| compound | space group | case | functional | remark | result |
|---|---|---|---|---|---|
| TiN(111)–orthorhombic Hf0.5Zr0.5O2–TiN(111) sandwich structure with its oxygen content raised by 5.6 atoms/nm² | - | Al on Ti's site (in the electrode's outer plane that the polarization points towards; nearest its centre are Al at 0.0 Å, O at 1.9 Å and O at 1.9 Å) in a stack | PBEsol on r2SCAN geometries | atoms' shifts narrowly missed their lab check; one small model of the interface; the oxide has a head-to-head domain wall | mean defect-induced chemical shift of the titanium 2p binding energy (initial state, 3 atoms, higher-valued of 2 environments at 3.0 Å from the defect centre) 0.11 eV; average initial-state Ti 2p BE shift due to the defect for 5 atoms 3.1 Å from its center -0.03 eV; initial-state Hf 4f binding energy shift due to the defect, for a single atom 3.2 Å from the defect centre 0.10 eV |
| an isolated pair of neutral Ga and I atoms | - | lowest electronic state found, head-on collision, by centre-of-mass energy | scalar-relativistic ωB97M-V | not checked against measurements | r_min(E = 1000 eV) 0.653 angstrom; r_min(E = 3000 eV) 0.4641 angstrom |
| Ne + S system (two neutral atoms in free space) | - | lowest-energy electronic solution found, vs. two non-interacting atoms | scalar-relativistic r2SCAN | not checked against measurements | potential energy of interaction with the atoms 1.4 Å apart 6.311 eV; potential energy of interaction with the atoms 1.5 Å apart 4.593 eV; potential energy of interaction with the atoms 1.6 Å apart 3.509 eV; potential energy of interaction with the atoms 1.8 Å apart 2.410 eV; potential energy of interaction with the atoms 2 Å apart 1.181 eV; potential energy of interaction with the atoms 2.2 Å apart 0.555 eV |
| AlSb (aluminum antimonide) | F-43m | interstitial Frank partial, (111) stacking fault bounded by 1/3⟨111⟩ partials running along ⟨110⟩, minimum-energy core found, arrayed dipoles with a core-to-core spacing of 23 Å | dielectric-dependent r2SCAN hybrid on r2SCAN geometries | the same calculation in HSE06 missed its lab check | highest occupied level relative to the bulk VBM, over both cores (bulk band gap 1.92 eV) 0.22 eV; lowest unoccupied level relative to the bulk VBM (over both cores, bulk band gap 1.92 eV) 0.81 eV |
| a-Si3N4 with 4.3 NH2 sites and 4.3 NH sites per nm² of surface | - | surface N atom (bonded to H and Si, and to C of the adsorbate; 0.4 Å below the adsorbate-free surface's top heavy atom) beside reacted butanal (inserted into a surface Si-N bond), areal coverage of 0.86 per square nanometer | r2SCAN ΔSCF on r2SCAN+rVV10 geometries | its lab check passed, but had no case like this; one small patch, and a learned potential made the glass; the surface is metastable, as it has a lower form; other products may be lower | N 1s XPS binding energy referred to the vacuum level of the surface before adsorption and calibrated to a single measured peak 402.07 eV; nitrogen 1s core-electron binding energy shift (ΔCEBE) from the same level in the substrate 1.05 eV; initial-state part of BE(N 1s) − BE(substrate N 1s) 0.48 eV; final-state relaxation term in BE(N 1s) − BE(substrate N 1s) 0.57 eV |
| formation of the BFBr⁺/Br⁻ ion pair in electron collisions with free BFBr2 molecules | - | - | ωB97M-V//ωB97X-D3(BJ) | not checked against measurements | minimum energy thermochemically required for the reaction at 0 K 8.66 eV |
| hydroxylated monoclinic HfO2(-111) surface (2.3 terminal OH/nm², 2.3 bridging OH/nm²) | - | Hf atom (in C7H11HfN; bonded to N and 5 C, and to 4 O of the surface) of the adsorbed product of the step O-H* + O-Hf(C5H5)(NMe2)2* → (O)2Hf(C5H5)(NMe2)* + HNMe2 (earlier: HfCp(NMe2)3 binds at O-H and loses NMe2 as HNMe2), areal coverage of 0.76 per square nanometer | r2SCAN ΔSCF on r2SCAN+rVV10 geometries | not checked against measurements; the product may have lower forms; less sure for a transition metal in a compound | Hf 4f7/2 binding energy shift with respect to Hf coordinated by 3 N and 5 C in gas-phase CpHf(NMe2)3 0.39 eV; initial-state part of the Hf 4f7/2 shift (relative to Hf bonded to 3 N and 5 C in gaseous HfCp(NMe2)3) 1.19 eV; final-state (screening) part of the Hf 4f7/2 shift (relative to Hf bonded to 3 N and 5 C in gaseous HfCp(NMe2)3) -0.80 eV |
| low-density non-crystalline InGaZnO4 (mass density 5.53 g/cm³) | - | Zn atom (bonded to 4 O at 1.88 to 2.15 Å), non-defective cell, melt-quench realization 4 | LAK on r2SCAN geometries | such values missed their lab check; a learned potential made the glass | ⁶⁷Zn quadrupole coupling constant (C_Q) 34.3 MHz |
| anion fragmentation (Rh(CO)(NO)⁻ → Rh(CO) + NO⁻, gas phase) | - | - | ωB97M-V//ωB97X-D3(BJ) | not checked against measurements; unsure, as CCSD(T) disagrees; the double hybrid and the other functionals disagree; spin-contaminated | fragmentation energy at 0 K 2.81 eV |
| gas-phase dissociation InH(OMe) → In(OMe) + H | - | - | CCSD(T)//ωB97X-D3(BJ) | not checked against measurements | bond dissociation energy D_0 0.81 eV |
| SiC (silicon carbide) | P6_3mc | 4H phase, stretched in the [10-11] direction, transverse and shear stresses relaxed | DFT-r2SCAN | - | strain energy at 1% tensile strain 1.5 meV/atom; strain energy at 2.5% tensile strain 9.2 meV/atom; strain energy at 5% tensile strain 35.6 meV/atom; strain energy at 7.5% tensile strain 77.2 meV/atom; strain energy at 10% tensile strain 131.8 meV/atom; strain energy at 12.5% tensile strain 197.2 meV/atom |
| a-InGaO (In:Ga = 1:1) | - | O atom (bonded to 3 In; 3.49 Å from the defect) at interstitial H (charge +1; as a hydroxyl; nearest metals Ga at 2.4 Å, In at 2.6 Å, In at 2.6 Å, In at 2.9 Å and In at 3.2 Å) | HSE06 on r2SCAN geometries | such values missed their lab check; a learned potential made the glass | C_Q(¹⁷O) 5.02 MHz |